Computed values

We ran r²SCAN + spin-orbit coupling on Ti₃Cr₂Si₃ (No. 193) and found that its anisotropy constant K is 0.062 MJ/m³ and its magnetocrystalline anisotropy (MCA) is 0.021 meV per magnetic atom. When MgHf₅Co₆ (No. 71) is calculated with r²SCAN + spin-orbit coupling, the anisotropy constant K is 0.12 MJ/m³ and the magnetocrystalline anisotropy (MCA) is 0.022 meV per magnetic atom.